Simulation summary

Crystal  Symmetry  System  Method  Theoretical width of the largest electronic gap close to E$_{F}$ [eV]  Theoretical energy gap between occupied and unoccupied states [eV]
GaAl$_{3}$B$_{2}$N$_{6}$  Cm, monoclinic  Al$_{\mathrm{i}}^{0}$ center, 36-atom cell  PW91  1.125  0.161
Mg$_{2}$AlNbO$_{6}$  R3, rhombohedral  Au$_{\mathrm{Mg}}$ center (site 1 of 2), 12.5% Au  revPBE  2.188  0.000